Calculated properties

formula & method & remark & gate dielectric density [g cm⁻³] & ε_inf (insulator) \\
\hline
La₀.₆Hf₀.₄O₁.₇/GaN heterojunction & r²SCAN & a learned potential made the glass & 7.21 & 4.13 \\
Al₀.₆Y₀.₄O₁.₅/GaN heterojunction & r²SCAN & a learned potential made the glass & 3.87 & 3.14 \\
AlN₀.₂₇O₁.₀₉/4H-SiC heterojunction & r²SCAN & a learned potential made the glass & 2.88 & 2.95 \\
amorphous Al0.5Y0.5O1.09N0.27 on GaN & r²SCAN & a learned potential made the glass & 4.07 & 3.61 \\
HfSiO₄/4H-SiC heterojunction & r²SCAN & a learned potential made the glass & 5.17 & 2.93 \\
Al₀.₇Pr₀.₃O₁.₅/GaN heterojunction & r²SCAN & a learned potential made the glass & 4.19 & 3.10 \\
amorphous Ta0.7La0.3O2.2 on 4H-SiC & r²SCAN & a learned potential made the glass & 7.26 & 4.11 \\
amorphous Ti0.6Ga0.4O1.8 on GaN & r²SCAN & a learned potential made the glass & 3.79 & 4.02 \\
amorphous SrO on GaN & r²SCAN & a learned potential made the glass & 4.12 & 3.25 \\
amorphous Al0.8Zn0.2O1.4 on GaN & r²SCAN & a learned potential made the glass & 3.06 & 2.63 \\
Al₀.₉Mg₀.₁O₁.₄₅/GaN heterojunction & r²SCAN & a learned potential made the glass & 2.83 & 2.60 \\
Nb₂Sr₂O₇/4H-SiC heterojunction & r²SCAN & a learned potential made the glass & 4.22 & 3.34 \\